Relaxed structures from a DFT study of Nb on Ga's site in Ga3AlAs4 (P-43m)

They can include metastable forms and reference structures, such as a clean host or a free molecule. Learned potentials proposed many of the starting structures, and made any amorphous part.

A periodic cell (Al6As24Ga17Nb, charge +1, net moment 1 μB), relaxed in HSE06 with forces of up to 0.13 eV/Å left:
48
Lattice="-5.6712 -5.6712 5.6712 -5.6712 5.6712 5.6712 -5.6712 0 -11.3425" pbc="T T T"
As -7.127 1.376 -7.085
Ga -8.473 -2.816 -5.697
Al -11.326 0.009 -5.683
Al -5.631 -0.011 -5.671
Ga -8.527 2.859 -5.653
As -9.882 -4.284 -4.252
As -7.066 -1.415 -4.264
As -9.92 1.415 -4.257
Ga -8.449 0.038 -2.867
Nb -11.342 -2.822 -2.828
Ga -2.827 -0.017 -2.841
Ga -11.331 2.839 -2.839
As -9.858 -1.384 -1.412
As -4.243 -1.425 -1.42
As -12.746 1.419 -1.423
As -7.058 1.428 -1.424
As -9.908 4.242 -1.42
Ga -8.461 -2.869 0.016
Al -11.344 0.011 0.005
Al -5.66 -0.008 -0.014
Al -0.022 -0.007 -0.006
Ga -8.494 2.823 -0.003
As -9.907 -4.259 1.413
As -12.726 -1.437 1.408
As -7.077 -1.411 1.412
As -9.913 1.41 1.414
As -4.26 1.405 1.416
As -7.081 4.245 1.41
Ga -11.308 -2.839 2.832
Ga -5.682 -2.841 2.829
Ga -14.135 -0.041 2.85
Ga -8.497 -0.007 2.83
Ga -2.863 -0.045 2.811
Ga -11.323 2.832 2.83
Ga -5.674 2.829 2.831
As -7.087 -4.261 4.246
As -12.734 1.405 4.244
As -9.916 -1.408 4.252
As -4.27 -1.437 4.259
As -7.085 1.41 4.25
As -4.267 4.256 4.255
Ga -8.533 -2.869 5.642
Al -11.337 -0.007 5.676
Ga -8.502 2.824 5.665
As -7.14 -1.386 7.077
As -9.934 1.425 7.085
As -7.084 4.241 7.084
Ga -8.546 0.037 8.531

A periodic cell (Al6As24Ga17Nb, net moment 2 μB), relaxed in HSE06:
48
Lattice="-5.6712 -5.6712 5.6712 -5.6712 5.6712 5.6712 -5.6712 0 -11.3425" pbc="T T T"
As -7.134 1.362 -7.042
Ga -8.482 -2.84 -5.685
Al -5.669 -0.019 -5.655
Ga -8.529 2.83 -5.656
As -9.883 -4.301 -4.293
As -4.243 1.408 -4.258
As -12.757 4.253 -4.254
As -7.08 -1.43 -4.239
As -9.933 1.415 -4.244
Nb -11.346 -2.827 -2.829
Ga -5.667 -2.834 -2.813
Ga -8.478 0.022 -2.838
Ga -2.833 -0.007 -2.837
Ga -11.34 2.839 -2.835
As -9.873 -1.366 -1.369
As -4.25 -1.413 -1.405
As -12.748 1.417 -1.425
As -7.065 1.433 -1.421
As -9.923 4.254 -1.416
Ga -8.483 -2.836 0.019
Al -11.334 0.021 0.015
Al -5.668 0.004 0.002
Ga -8.506 2.832 -0.006
As -12.743 -1.429 1.405
As -7.078 -1.411 1.429
As -9.925 1.432 1.432
As -4.248 1.411 1.413
As -7.086 4.257 1.404
Ga -11.325 -2.835 2.82
Ga -5.683 -2.836 2.85
Ga -14.156 -0.025 2.83
Ga -8.504 0.005 2.834
Ga -2.855 -0.028 2.841
Ga -5.669 2.837 2.813
As -9.932 -1.409 4.241
As -7.082 1.433 4.238
As -4.258 4.243 4.241
As -7.093 -4.262 4.257
As -4.268 -1.431 4.269
As -12.759 1.411 4.257
Ga -8.525 -2.835 5.649
Al -11.342 0.004 5.67
Al -5.675 0.022 5.657
Ga -8.502 2.832 5.675
Al -5.67 5.655 5.658
As -7.137 -1.367 7.04
As -9.941 1.432 7.091
Ga -8.53 0.022 8.508

A periodic cell (Al6As24Ga17Nb, charge -1, net moment 3 μB), relaxed in HSE06 with forces of up to 0.10 eV/Å left:
48
Lattice="-5.6712 -5.6712 5.6712 -5.6712 5.6712 5.6712 -5.6712 0 -11.3425" pbc="T T T"
As -7.076 -1.399 -9.927
As -7.242 1.294 -6.939
Ga -8.465 -2.849 -5.699
Al -11.342 0.007 -5.665
Al -5.68 -0.028 -5.635
Ga -8.55 2.85 -5.638
As -9.863 -4.254 -4.316
As -7.081 -1.443 -4.227
As -9.94 1.422 -4.23
Nb -11.414 -2.969 -2.753
Ga -5.673 -2.845 -2.81
Ga -8.488 0.013 -2.826
Ga -2.836 0.001 -2.839
Ga -11.343 2.834 -2.831
As -9.891 -1.395 -1.43
As -4.255 -1.409 -1.406
As -12.735 1.407 -1.442
As -7.06 1.449 -1.43
As -9.925 4.273 -1.425
Ga -8.499 -2.805 -0.01
Al -16.986 0.009 -0.01
Al -11.309 -0.004 -0.026
Al -5.671 0.02 0.002
Ga -8.508 2.846 -0.015
As -9.91 -4.253 1.404
As -12.732 -1.419 1.397
As -7.08 -1.404 1.425
As -9.93 1.435 1.417
As -4.24 1.419 1.41
As -7.083 4.266 1.4
Ga -11.317 -2.822 2.817
Ga -5.69 -2.842 2.847
Ga -14.164 -0.002 2.796
Ga -8.495 0.031 2.83
Ga -2.879 -0.044 2.848
Ga -5.663 2.845 2.812
As -9.918 -1.395 4.236
As -7.065 1.441 4.245
As -7.103 -4.259 4.262
As -4.283 -1.45 4.272
As -12.765 1.405 4.263
Ga -8.501 -2.799 5.669
Al -11.333 0.014 5.666
Ga -8.494 2.846 5.674
As -7.071 -1.399 7.064
As -9.931 1.436 7.091
Ga -8.493 -0.003 8.472
As -9.924 -1.416 9.904

A periodic cell (Al6As24Ga17Nb, charge -2, net moment 4 μB), relaxed in HSE06:
48
Lattice="-5.6712 -5.6712 5.6712 -5.6712 5.6712 5.6712 -5.6712 0 -11.3425" pbc="T T T"
As -7.081 -1.393 -9.907
As -9.933 -1.46 -7.056
As -7.194 1.339 -6.986
Al -11.321 -5.649 -5.661
Ga -8.458 -2.882 -5.684
Al -5.684 0 -5.661
Ga -8.55 2.808 -5.654
As -9.868 -4.256 -4.304
As -7.073 -1.444 -4.242
As -9.942 1.392 -4.227
Nb -11.39 -2.884 -2.795
Ga -5.678 -2.844 -2.812
Ga -8.489 -0.018 -2.812
Ga -2.841 -0.007 -2.839
Ga -11.342 2.816 -2.836
As -7.095 -4.261 -1.404
As -9.857 -1.418 -1.376
As -4.262 -1.409 -1.401
As -12.729 1.382 -1.447
As -7.063 1.453 -1.431
As -9.929 4.277 -1.436
Ga -8.476 -2.809 0.024
Al -11.302 -0.02 -0.017
Al -5.674 0.024 0.008
Ga -8.512 2.86 -0.021
As -9.912 -4.258 1.407
As -12.751 -1.435 1.383
As -9.927 1.441 1.415
As -4.24 1.418 1.408
As -7.079 4.269 1.399
As -7.06 -1.39 1.458
Ga -11.33 -2.817 2.802
Ga -14.163 0.008 2.788
Ga -8.495 0.043 2.836
Ga -5.657 2.846 2.813
Ga -5.682 -2.835 2.867
Ga -2.872 -0.015 2.874
As -9.941 -1.388 4.213
As -4.261 4.251 4.248
As -7.104 -4.268 4.259
As -7.062 1.449 4.25
Ga -8.526 -2.812 5.642
Al -11.333 0.018 5.661
Al -5.68 -0.013 5.677
Ga -8.488 2.858 5.683
As -7.129 -1.408 7.015
As -9.938 1.447 7.092
Ga -8.506 -0.017 8.466

A periodic cell (Al6As24Ga17Nb, charge -1, net moment 1 μB), relaxed in HSE06:
48
Lattice="-5.6712 -5.6712 5.6712 -5.6712 5.6712 5.6712 -5.6712 0 -11.3425" pbc="T T T"
Ga -8.51 -0.029 -8.468
As -9.937 -1.438 -7.066
As -7.111 1.37 -7.038
Ga -8.476 -2.86 -5.685
Al -5.667 -0.024 -5.663
Ga -8.52 2.817 -5.667
Al -11.328 5.653 -5.683
As -9.896 -4.286 -4.302
As -12.751 4.253 -4.252
As -7.073 -1.433 -4.246
As -9.922 1.41 -4.243
Nb -11.341 -2.841 -2.833
Ga -5.667 -2.84 -2.818
Ga -8.477 0.007 -2.821
Ga -2.826 -0.007 -2.839
Ga -11.333 2.827 -2.84
As -9.884 -1.384 -1.382
As -4.248 -1.418 -1.408
As -12.743 1.407 -1.439
As -7.049 1.438 -1.431
As -9.915 4.253 -1.428
Ga -8.476 -2.826 -0.002
Al -11.325 0.01 -0.005
Al -5.662 0.005 0.003
Ga -8.501 2.832 -0.017
As -9.896 -4.271 1.398
As -12.73 -1.438 1.393
As -7.074 -1.412 1.428
As -9.923 1.43 1.424
As -4.238 1.399 1.415
As -7.076 4.254 1.401
Ga -11.307 -2.838 2.802
Ga -14.161 -0.024 2.786
Ga -8.501 0.005 2.831
Ga -5.658 2.831 2.811
Ga -5.687 -2.834 2.86
As -9.924 -1.414 4.238
As -12.757 1.397 4.247
As -7.075 1.429 4.238
As -4.254 4.241 4.239
As -7.095 -4.269 4.263
Ga -8.514 -2.825 5.663
Al -11.335 0.008 5.662
Al -5.672 0.011 5.667
Ga -8.497 2.831 5.679
As -7.107 -1.386 7.046
As -9.948 1.441 7.094
Ga -8.519 0.007 8.476

A periodic cell (Al6As24Ga17Nb, charge -1, net moment 3 μB), relaxed in HSE06:
48
Lattice="-5.6712 -5.6712 5.6712 -5.6712 5.6712 5.6712 -5.6712 0 -11.3425" pbc="T T T"
As -7.074 -1.402 -9.923
As -7.212 1.322 -6.96
Ga -8.452 -2.852 -5.709
Al -11.337 -0.001 -5.666
Al -5.676 -0.026 -5.642
Ga -8.546 2.833 -5.641
As -9.829 -4.289 -4.349
As -7.082 -1.442 -4.235
As -9.932 1.407 -4.228
Nb -11.369 -2.963 -2.8
Ga -8.484 0.001 -2.82
Ga -2.829 -0.004 -2.84
Ga -11.332 2.828 -2.841
As -12.727 1.404 -1.456
As -9.887 -1.394 -1.41
As -4.25 -1.415 -1.409
As -7.061 1.447 -1.429
As -9.919 4.271 -1.431
Ga -8.49 -2.811 -0.004
Al -16.986 -0.008 -0.022
Al -11.317 -0.006 -0.022
Al -5.665 0.016 -0.005
Ga -8.505 2.844 -0.014
As -9.903 -4.258 1.403
As -12.729 -1.437 1.394
As -7.074 -1.402 1.424
As -9.928 1.432 1.415
As -4.239 1.411 1.406
As -7.077 4.261 1.4
Ga -11.311 -2.83 2.818
Ga -5.682 -2.839 2.843
Ga -14.148 -0.015 2.797
Ga -8.494 0.028 2.83
Ga -5.658 2.838 2.809
Ga -2.865 -0.035 2.854
Ga -11.34 2.829 2.853
As -9.917 -1.397 4.236
As -7.061 1.436 4.243
As -7.095 -4.26 4.257
As -4.269 -1.451 4.271
As -12.757 1.406 4.259
Ga -8.505 -2.81 5.662
Al -11.33 0.013 5.667
Ga -8.488 2.842 5.672
As -7.087 -1.396 7.053
As -9.926 1.437 7.089
Ga -8.497 -0.007 8.473
As -9.917 -1.428 9.9

A periodic cell (Al6As24Ga17Nb, charge +2), relaxed in DD-RSH-CAM:
48
Lattice="-5.6712 -5.6712 5.6712 -5.6712 5.6712 5.6712 -5.6712 0 -11.3425" pbc="T T T"
As -7.093 1.401 -7.083
Ga -8.465 -2.784 -5.71
Al -5.616 -0.013 -5.65
Ga -8.544 2.887 -5.634
As -9.928 -4.259 -4.251
As -7.065 -1.414 -4.26
As -9.929 1.414 -4.256
As -4.251 1.418 -4.241
Ga -8.45 0.043 -2.881
Nb -11.346 -2.808 -2.825
Ga -2.832 -0.018 -2.836
Ga -11.339 2.847 -2.837
Ga -5.663 2.832 -2.822
As -9.898 -1.39 -1.391
As -4.248 -1.419 -1.413
As -12.751 1.419 -1.414
As -7.072 1.411 -1.403
As -9.922 4.242 -1.408
Ga -8.457 -2.886 0.043
Al -11.368 0.032 0.032
Al -5.661 -0.013 -0.009
Al -0.051 -0.011 -0.02
Ga -8.496 2.824 0.005
As -12.744 -1.415 1.421
As -7.076 -1.404 1.412
As -9.909 1.407 1.416
As -4.276 1.417 1.418
As -7.088 4.251 1.411
Ga -5.672 -2.841 2.821
Ga -8.504 -0.015 2.835
Ga -2.87 -0.039 2.778
Ga -11.313 2.833 2.833
Ga -5.693 2.833 2.836
Ga -14.14 -0.035 2.893
As -7.086 -4.253 4.24
As -9.933 -1.402 4.258
As -4.268 -1.418 4.255
As -12.731 1.42 4.252
As -7.096 1.407 4.254
As -4.277 4.26 4.26
Ga -8.553 -2.887 5.625
Al -5.643 0.031 5.641
Al -11.349 -0.012 5.679
Ga -8.512 2.823 5.663
As -7.109 -1.396 7.065
As -9.935 1.41 7.073
As -7.086 4.241 7.078
Ga -8.557 0.042 8.552

A periodic cell (Al6As24Ga17Nb, charge +1, net moment 1 μB), relaxed in DD-RSH-CAM with forces of up to 0.20 eV/Å left:
48
Lattice="-5.6712 -5.6712 5.6712 -5.6712 5.6712 5.6712 -5.6712 0 -11.3425" pbc="T T T"
As -7.108 1.367 -7.092
Ga -8.482 -2.82 -5.688
Al -11.324 0.011 -5.685
Al -5.629 -0.013 -5.669
Ga -8.519 2.855 -5.662
As -7.063 -1.416 -4.267
As -9.919 1.414 -4.263
As -9.902 -4.292 -4.244
Ga -8.449 0.035 -2.868
Nb -11.342 -2.82 -2.827
Ga -2.826 -0.015 -2.841
Ga -11.331 2.838 -2.839
As -9.874 -1.377 -1.418
As -4.245 -1.421 -1.417
As -12.747 1.418 -1.417
As -7.057 1.426 -1.422
As -9.91 4.245 -1.419
Ga -8.469 -2.867 0.008
Al -11.346 0.012 0.007
Al -5.661 -0.007 -0.015
Al -0.024 -0.009 -0.008
Ga -8.494 2.823 -0.003
As -9.909 -4.26 1.41
As -12.723 -1.437 1.406
As -7.079 -1.408 1.404
As -9.915 1.409 1.412
As -4.262 1.403 1.414
As -7.078 4.249 1.408
Ga -11.306 -2.838 2.835
Ga -5.684 -2.84 2.826
Ga -14.135 -0.04 2.849
Ga -8.497 -0.007 2.83
Ga -2.863 -0.045 2.812
Ga -11.322 2.832 2.831
Ga -5.675 2.829 2.831
As -7.084 -4.261 4.249
As -12.732 1.403 4.246
As -9.915 -1.405 4.259
As -4.273 -1.437 4.262
As -7.082 1.408 4.252
As -4.269 4.256 4.257
Ga -8.525 -2.868 5.65
Al -11.336 -0.005 5.677
Ga -8.502 2.825 5.665
As -7.123 -1.38 7.083
As -9.935 1.423 7.084
As -7.082 4.243 7.082
Ga -8.545 0.034 8.532

A periodic cell (Al6As24Ga17Nb, net moment 2 μB), relaxed in DD-RSH-CAM with forces of up to 0.14 eV/Å left:
48
Lattice="-5.6712 -5.6712 5.6712 -5.6712 5.6712 5.6712 -5.6712 0 -11.3425" pbc="T T T"
As -7.124 1.365 -7.044
Ga -8.485 -2.841 -5.683
Al -5.669 -0.018 -5.655
Ga -8.526 2.829 -5.659
As -9.893 -4.298 -4.291
As -4.246 1.406 -4.261
As -12.754 4.256 -4.256
As -7.078 -1.428 -4.242
As -9.935 1.413 -4.248
Nb -11.346 -2.826 -2.829
Ga -5.667 -2.834 -2.813
Ga -8.481 0.019 -2.838
Ga -2.833 -0.007 -2.837
Ga -11.34 2.839 -2.835
As -9.883 -1.368 -1.372
As -4.252 -1.411 -1.402
As -12.746 1.415 -1.422
As -7.063 1.429 -1.419
As -9.925 4.257 -1.414
Ga -8.487 -2.836 0.015
Al -11.336 0.021 0.014
Al -5.668 0.004 0.002
Ga -8.506 2.832 -0.007
As -12.741 -1.427 1.402
As -7.077 -1.409 1.425
As -9.928 1.43 1.429
As -4.25 1.408 1.411
As -7.084 4.259 1.401
Ga -11.325 -2.835 2.82
Ga -5.683 -2.836 2.849
Ga -14.159 -0.023 2.829
Ga -8.504 0.005 2.835
Ga -2.853 -0.027 2.842
Ga -5.669 2.838 2.813
As -9.933 -1.407 4.245
As -7.079 1.43 4.24
As -4.261 4.245 4.244
As -7.091 -4.265 4.26
As -4.27 -1.428 4.271
As -12.757 1.408 4.259
Ga -8.522 -2.835 5.652
Al -11.341 0.005 5.67
Al -5.674 0.021 5.657
Ga -8.501 2.832 5.675
Al -5.67 5.656 5.658
As -7.126 -1.369 7.042
As -9.943 1.429 7.09
Ga -8.527 0.019 8.508

A periodic cell (Al6As24Ga17Nb, charge -1, net moment 3 μB), relaxed in DD-RSH-CAM with forces of up to 0.15 eV/Å left:
48
Lattice="-5.6712 -5.6712 5.6712 -5.6712 5.6712 5.6712 -5.6712 0 -11.3425" pbc="T T T"
As -7.073 -1.396 -9.929
As -7.235 1.292 -6.937
Ga -8.468 -2.848 -5.697
Al -11.341 0.008 -5.665
Al -5.677 -0.028 -5.634
Ga -8.547 2.854 -5.64
As -9.874 -4.248 -4.314
As -12.729 -1.401 -4.276
As -7.079 -1.441 -4.228
As -9.942 1.422 -4.235
Ga -5.673 -2.846 -2.809
Ga -8.491 0.011 -2.828
Ga -2.836 0 -2.838
Ga -11.343 2.835 -2.831
Nb -11.42 -2.972 -2.749
As -9.902 -1.397 -1.436
As -4.258 -1.408 -1.403
As -12.733 1.404 -1.438
As -7.059 1.444 -1.43
As -9.927 4.277 -1.423
Ga -8.504 -2.804 -0.014
Al -16.986 0.011 -0.009
Al -11.308 -0.005 -0.027
Al -5.671 0.02 0.001
Ga -8.508 2.845 -0.016
As -9.912 -4.255 1.401
As -12.729 -1.415 1.395
As -7.079 -1.402 1.421
As -9.933 1.432 1.414
As -4.241 1.416 1.407
As -7.081 4.269 1.397
Ga -11.315 -2.822 2.818
Ga -5.69 -2.843 2.846
Ga -14.168 0 2.794
Ga -8.494 0.031 2.83
Ga -2.877 -0.043 2.847
Ga -5.663 2.845 2.811
As -9.918 -1.392 4.241
As -7.062 1.439 4.247
As -7.101 -4.261 4.265
As -4.285 -1.448 4.275
As -12.765 1.402 4.265
Ga -8.497 -2.798 5.673
Al -11.332 0.015 5.666
Ga -8.493 2.845 5.675
As -9.931 1.431 7.09
Ga -8.489 -0.007 8.473
As -9.928 -1.412 9.906

A periodic cell (Al6As24Ga17Nb, charge -2, net moment 4 μB), relaxed in DD-RSH-CAM with forces of up to 0.12 eV/Å left:
48
Lattice="-5.6712 -5.6712 5.6712 -5.6712 5.6712 5.6712 -5.6712 0 -11.3425" pbc="T T T"
As -7.077 -1.391 -9.909
As -9.934 -1.455 -7.056
As -7.187 1.339 -6.984
Al -11.325 -5.647 -5.662
Ga -8.459 -2.882 -5.686
Al -5.679 0 -5.658
Ga -8.55 2.809 -5.654
As -9.876 -4.252 -4.305
As -7.07 -1.442 -4.247
As -9.944 1.389 -4.231
Nb -11.391 -2.893 -2.791
Ga -5.677 -2.845 -2.813
Ga -8.491 -0.02 -2.815
Ga -2.841 -0.009 -2.839
Ga -11.342 2.815 -2.836
As -9.869 -1.418 -1.381
As -4.265 -1.407 -1.399
As -12.727 1.378 -1.443
As -7.065 1.448 -1.429
As -9.933 4.279 -1.435
Ga -8.48 -2.81 0.019
Al -11.303 -0.019 -0.015
Al -5.675 0.023 0.005
Ga -8.513 2.862 -0.022
As -9.914 -4.257 1.407
As -12.751 -1.429 1.382
As -9.927 1.438 1.412
As -4.243 1.417 1.405
As -7.076 4.271 1.398
As -7.06 -1.388 1.451
Ga -11.331 -2.815 2.805
Ga -14.167 0.011 2.79
Ga -8.495 0.04 2.837
Ga -5.658 2.846 2.814
Ga -5.682 -2.835 2.864
Ga -2.869 -0.013 2.869
As -9.942 -1.385 4.22
As -7.102 -4.268 4.26
As -12.763 1.407 4.268
As -7.061 1.447 4.254
As -4.264 4.254 4.253
Ga -8.521 -2.811 5.646
Al -11.333 0.017 5.663
Al -5.679 -0.012 5.675
Ga -8.487 2.86 5.683
As -7.113 -1.411 7.022
As -9.936 1.443 7.089
Ga -8.504 -0.02 8.468

A periodic cell (Al6As24Ga17Nb, charge -1, net moment 1 μB), relaxed in DD-RSH-CAM with forces of up to 0.10 eV/Å left:
48
Lattice="-5.6712 -5.6712 5.6712 -5.6712 5.6712 5.6712 -5.6712 0 -11.3425" pbc="T T T"
Ga -8.508 -0.031 -8.47
As -9.942 -1.435 -7.063
As -7.103 1.372 -7.039
Ga -8.479 -2.858 -5.684
Al -5.664 -0.025 -5.663
Ga -8.517 2.822 -5.669
As -9.907 -4.28 -4.3
As -12.748 4.254 -4.256
As -7.07 -1.433 -4.249
As -9.923 1.41 -4.25
Nb -11.342 -2.838 -2.828
Ga -8.479 0.005 -2.827
Ga -2.826 -0.007 -2.838
Ga -11.334 2.827 -2.841
As -9.887 -1.384 -1.378
As -4.251 -1.414 -1.407
As -12.743 1.405 -1.435
As -7.049 1.432 -1.429
As -9.919 4.253 -1.424
Ga -8.474 -2.833 -0.003
Al -11.327 0.013 -0.004
Al -5.661 0.006 0.001
Ga -8.5 2.834 -0.016
As -9.9 -4.273 1.396
As -12.725 -1.434 1.393
As -7.073 -1.406 1.423
As -9.924 1.428 1.421
As -4.239 1.395 1.415
As -7.074 4.258 1.4
Ga -11.307 -2.838 2.805
Ga -14.167 -0.025 2.786
Ga -8.501 0.005 2.832
Ga -5.658 2.83 2.81
Ga -5.688 -2.833 2.858
Ga -11.337 2.83 2.853
As -9.926 -1.41 4.245
As -12.756 1.39 4.245
As -7.074 1.428 4.24
As -4.256 4.242 4.241
As -7.09 -4.271 4.265
Ga -8.513 -2.83 5.664
Al -11.337 0.009 5.663
Al -5.671 0.014 5.666
Ga -8.498 2.832 5.678
Al -5.657 5.653 5.659
As -7.1 -1.388 7.045
As -9.949 1.438 7.092
Ga -8.517 0.006 8.478

A periodic cell (Al6As24Ga17Nb, charge -1, net moment 3 μB), relaxed in DD-RSH-CAM:
48
Lattice="-5.6712 -5.6712 5.6712 -5.6712 5.6712 5.6712 -5.6712 0 -11.3425" pbc="T T T"
As -7.071 -1.399 -9.928
As -7.21 1.315 -6.955
Ga -8.455 -2.851 -5.709
Al -11.336 0 -5.668
Al -5.675 -0.027 -5.64
Ga -8.543 2.839 -5.641
As -9.84 -4.284 -4.346
As -7.08 -1.44 -4.237
As -9.934 1.406 -4.233
Nb -11.377 -2.967 -2.792
Ga -8.487 0.001 -2.823
Ga -2.829 -0.003 -2.84
Ga -11.332 2.83 -2.841
As -12.723 1.402 -1.452
As -9.895 -1.394 -1.415
As -4.252 -1.413 -1.407
As -7.058 1.441 -1.427
As -9.922 4.274 -1.427
Ga -8.493 -2.811 -0.007
Al -16.985 -0.006 -0.021
Al -11.316 -0.006 -0.023
Al -5.664 0.016 -0.005
Ga -8.504 2.842 -0.016
As -9.907 -4.261 1.4
As -12.725 -1.431 1.393
As -7.072 -1.399 1.418
As -9.93 1.428 1.412
As -4.239 1.409 1.403
As -7.075 4.263 1.396
Ga -11.31 -2.829 2.819
Ga -5.683 -2.84 2.841
Ga -14.152 -0.012 2.798
Ga -8.492 0.029 2.83
Ga -5.657 2.839 2.808
Ga -2.865 -0.037 2.851
Ga -11.34 2.828 2.853
As -9.918 -1.393 4.24
As -7.058 1.434 4.245
As -7.091 -4.263 4.261
As -4.274 -1.449 4.273
As -12.756 1.402 4.262
Ga -8.501 -2.809 5.663
Al -11.331 0.013 5.667
Ga -8.488 2.84 5.673
As -7.074 -1.396 7.053
As -9.927 1.431 7.087
Ga -8.492 -0.01 8.473
As -9.919 -1.423 9.902
